Simulation summary

monoclinic La1 Ni4 Y2 Zn2 (010) surface (C2/m, #12), film thickness 4.1 Å
functional: HSE06
theoretical band gap E_g: 0.00 eV